{"compound": "InGaZnO₄ with an amorphous structure", "system": "O atom (bonded to 2 Ga and 1 Zn; 2.97 Å from the defect) at interstitial H (charge -1; as H on metal; nearest metals Zn at 1.7 Å, Ga at 1.7 Å, Ga at 3.1 Å, In at 3.4 Å and In at 3.4 Å)", "method": "r2SCAN meta-GGA", "remark": "such values missed their lab check; a learned potential made the glass; usually not the lowest form at this charge; includes a lasting rearrangement of the glass", "quadrupole coupling C_Q of ¹⁷O [MHz]": 3.53, "field-gradient asymmetry η": 0.85}